DFT results

r2SCAN+rVV10 gives magnesium-doped Hf₀.₅Zr₀.₅O₂ in the polar Pca2_1 phase, Mg on 3.12% of cation sites with compensating V_O on 1.56% of O sites ((111) film, εxx = εyy = 0%, single SQS cell (Zr₁₆Hf₁₅MgO₆₃)) an effective number of nearest neighbors of Mg of 5.5, an average bond length of Mg of 2.105 Å, an effective number of nearest neighbors of Hf of 6.7, an average bond length of Hf of 2.129 Å, an effective number of nearest neighbors of Zr of 6.7 and an average bond length of Zr of 2.143 Å.
r2SCAN+rVV10 on rescaled r2SCAN geometries gives the Cl–vacancy complex in hexagonal ruthenium (Ru) (P6₃/mmc, no. 194) (chlorine with 9 Ru in its first coordination shell) (remark: not checked against measurements; the small cell strains the interstitial, raising its energy) a ZPE-uncorrected E_bind(Cl_i–vacancy) with attraction taken as positive of 6.18 eV and a Cl–vacancy binding energy (relative to interstitial Cl, positive for attraction, with r2SCAN ZPE correction) of 6.21 eV.
r2SCAN meta-GGA predicts that the Σ49 (853)[-111] symmetric tilt grain boundary in fcc Al (remark: not checked against measurements) has a separation energy of 1.54 J m-2.
HSE06 hybrid DFT predicts that the point defect F_O in rutile titanium dioxide (charge 0, spin 1/2, about Cs symmetry, nucleus: Ti with 6 O at 1.88 to 2.01 Å, 2.84 Å from the atom with the most spin) (remark: hardly checked against measurements for such a metal; much of the isotropic part may be the PAW potential's error; the orbital term is left out, and may be large) has a principal titanium-47 hyperfine parameter closest to zero of -0.81 MHz, an intermediate-magnitude principal value of the ⁴⁷Ti hyperfine tensor of 2.00 MHz, a largest-magnitude principal value of the ⁴⁷Ti hyperfine tensor of 4.29 MHz and a core correction A1c to the isotropic ⁴⁷Ti HFCC of 5.72 MHz.
r2SCAN meta-GGA gives the point defect Cᵢ in beta-silicon nitride (P6₃/m, no. 176) (total magnetic moment 0 μB for q = +4 and 1 μB for q = +3) (remark: a lower electronic state was found; an unsure charge correction; one charge would lose its carrier to a band; such energies were too low in their lab check) a vertical emission energy for recombination of a conduction band electron with the defect in charge state +4 of 4.33 eV and a vertical optical ionization energy, hole to the valence band, initial charge state +4 of 0.65 eV.
r2SCAN+rVV10//rev-vdW-DF2 predicts that surface-bound CH₃NC(CH₃)N on aluminum-terminated RuAl(100) (remark: the same calculation in rev-vdW-DF2 missed its lab check; the program warned about an electronic state) has an energy of formation from CH₄(g), NH₃(g) and H₂(g) of 2.40 eV.
PBEsol ΔSCF on r2SCAN+rVV10 geometries gives an S atom (in C2H5S; bonded to C, and to Si of the surface; accepting an H bond from O) of reacted EtSH (split into C2H5S (on Si) and H (on O)) on dried a-SiO₂ with strained, exposed Si atoms and 1.4 free OH groups per nm² (surface coverage 0.69 nm⁻²) (remark: its lab check passed, but had no case like this; one small patch, and a learned potential made the glass; the surface is metastable, as it has a lower form; other products may be lower) a S 2p3/2 binding energy (referenced to the vacuum level of the adsorbate-free surface, calibrated to one measured line) of 168.32 eV.
HSE06 on r2SCAN geometries gives an O atom (bonded to 2 Ga and 2 Zn at 1.96 to 2.07 Å) in amorphous InGaZnO4 of low density (5.24 g/cm³) (defect-free, quenched sample 6) (remark: such values missed their lab check; a learned potential made the glass) a ¹⁷O QCC (C_Q) of 1.82 MHz.
ωB97X-D3(BJ) gives the transition state of the gas-phase reaction MoH2Cp2 + Si(NH2)3 → MoHCp2 + SiH(NH2)3 (doublet path; second reactant: a molecular model of a K centre, which is a threefold Si with an unpaired electron; surface modeled: silicon nitride) an imaginary-mode wavenumber (magnitude) of 415 cm⁻¹, a r(Mo–Si) for the extra bond linking the two reactants of 2.98 Å, a Mayer bond order of the extra molybdenum–silicon bond connecting the two reactant fragments of 0.32, an overall charge on the first reactant's atoms by Hirshfeld (stockholder) partitioning of -0.06 e and a summed atomic spin populations Σρ_spin of the reactant 1 fragment of 0.94.
DD-RSH-CAM predicts that the point defect Se_O in B-tantalum pentoxide (C2/c, no. 15) (8f position, CN = 2 (Ta), average neighbour distance 1.92 Å) has a (4+/0) CTL above the VBM of 3.46 eV and a (4+/0) CTL below the CBM of 2.19 eV.
r2SCAN-D4//ωB97X-D3(BJ) predicts that the TiH₃⁺ (rearranged) + Cl + 2e⁻ channel in the electron ionization of gas-phase TiH₃Cl (remark: not checked against measurements) has a thermochemical threshold at 0 K of 11.89 eV.
r2SCAN on r2SCAN+rVV10 geometries predicts that the reaction Si-O + NH3 → Si-NH2 + H-O of one molecule with one Si-O bond in porous organosilicate glass (SiCOH) with a CH3:Si ratio of 2:3 (Si₂₇C₁₈O₄₅H₅₄ model) (for one representative 1.62 Å Si–O bond, attacked Si coordinated by 3 O and 1 C, leaving O by 2 Si, Si–O–Si angle 141°) (remark: barely checked against measurements; the glass is a bond-switching model; probably about 0.2 eV too low, to judge by coupled cluster on molecules) has a TS energy (relative to the isolated molecule and bare glass) of 1.75 eV and an energy barrier relative to the most stable pre-reaction complex at the bond of 1.93 eV.
TASK on r2SCAN geometries predicts that InGaZnO₄ in the R3m structure with 6.25% F occupancy of the O positions (dopant density 3.1×10²¹ cm⁻³) (crystal with Ga and Zn in separate layers, periodic array of neutral dopants, site beside 1 Ga and 3 Zn, at the undoped r2SCAN lattice, site symmetry 3m, no spin-orbit coupling) (remark: not checked against measurements; another form is close in energy, and other methods may prefer it) has an EF − E_CBM of the pure host at equal electron concentration with a homogeneous compensating background charge of 1.933 eV.
optB88-vdW//rev-vdW-DF2 predicts that loss of one I atom from adsorbed SiI₃OH to the surface, forming SiI₂OH* and I*, on Si-terminated Mo₃Si(110) (remark: not checked against measurements) has a reaction energy relative to isolated adsorbed species, without coadsorbate interactions of -0.52 eV.
RPBE gives a periodically ordered alloy containing 1 B_Al per 2 Al lattice sites in aluminum nitride (AlN) (P6₃mc, no. 186) (B4 parent lattice, cell formula AlBN₂, cell symmetry P3m1, total charge 0, layered ordering with complete (0001) planes of B) a lattice constant a_avg expressed for the parent unit cell of 2.888 Å and an average c-axis length normalized to the host unit cell of 4.703 Å.
LAK with a full core hole on r2SCAN geometries gives an O atom (neighbours Ga at 1.85 Å (which has 4 O), Ga at 1.85 Å (4 O), Zn at 1.89 Å (3 O); 2.84 Å from the defect) at an O vacancy (charge 0; the missing O was bonded to 2 Ga and 1 Zn; nearest metals Ga at 1.5 Å, Ga at 1.8 Å, Zn at 2.7 Å, Ga at 3.4 Å and Zn at 3.5 Å) in amorphous In-Ga-Zn-O (In:Ga:Zn = 1:3:2) (broadened by 1 eV, energy scale aligned to the experimental peak of ZnO) (remark: not checked against measurements; a learned potential made the glass) an absolute height of the 1st of 2 peaks in the oxygen K-edge absorption spectrum of 1.38 Mb and a σ_abs at O K-edge peak 2 of 2 of 0.36 Mb.
r2SCAN meta-GGA gives interstitial H in amorphous In-Ga-Zn oxide (In:Ga:Zn = 3:1:1) (168-atom sample no. 3) (remark: a learned potential made the glass; not checked against measurements) a ⟨E⟩ over all O sites minus E of the most stable configuration found, charge state +1 of 0.77 eV and a spread (standard deviation) of the site energies over all O sites, charge state +1 of 0.39 eV.
HSE06 on r2SCAN+rVV10 geometries gives the 180° domain wall on (100) in polar orthorhombic (Pca21) HfO2 (with the tetragonal pattern kept and the polar layers shifted by half a cell, strained across the polar axis by -3% along a and 0% along b) (remark: not checked against measurements; the cell's two walls differ) a γDW of 479.7 mJ/m² and a barrier for the whole wall to move one step, with oxygen staying in its cation tetrahedron of 0.5 mJ/m².
r2SCAN meta-GGA gives the fcc Rh(111) / 12.4 F atoms per nm² / fcc Rh(111) junction (listed from the bottom up, close-packed rows parallel, the two leads twinned) (remark: this method missed its lab check; an idealized interface; it has moments that may be an artifact) an interface-stack work of separation, weakest plane of 1.45 J m-2.
HSE06 hybrid DFT gives a regular Si-Si bond with added H and OH near the interface of nitrided SiO2 on Si(001) (1.2 angstroms inside the silicon from interface 1) (remark: one site in one model; its rebonding leaves an atom further out short of a bond; the defect moves or rebonds away from this site; this method missed its lab check) a one third of the trace of the 29Si hyperfine tensor A, atom with the most spin, charge state -1 of -121.3 MHz.
harmonic transition-state theory on rev-vdW-DF2 gives the bond scission of adsorbed Ta(CH₃)Cl₂ that gives TaCl₂* and CH₃* on the Si-terminated (101̄2) surface of TaSi₂ (remark: this method missed its lab check on barriers; the surface itself rearranges) a log10(kf/s⁻¹) at 200 °C of 6.6, a log10(kf/s⁻¹) at 300 °C of 7.8 and a log10(kf/s⁻¹) at 400 °C of 8.6.
HSE06 on r2SCAN geometries gives an O atom (bonded to 2 In and 1 Ga at 1.80 to 2.26 Å) in amorphous In-Ga-Zn-O (In:Ga:Zn = 1:2:1) (defect-free, melt-quenched sample 4) (remark: such values missed their lab check; a learned potential made the glass) a ¹⁷O QCC (C_Q) of 4.84 MHz.
r2SCAN-D4//PBE0-D3(BJ) predicts that the gas-phase reaction SiH3OCH3 → SiHOCH3 + H2 (remark: not checked against measurements) has a ΔH_298K of reaction of 191.3 kJ mol⁻¹.
DFT (PBEsol) predicts that the perovskite modification of CdHfO₃ (SG R3c, relaxed to stress = 0, apc ≤ bpc ≤ cpc, 1 domain, 0 K, const. strain) (remark: not checked against measurements) has a static dielectric constant along a of 25.6, a static εr along b of 25.6 and a static dielectric tensor component εcc of 25.6.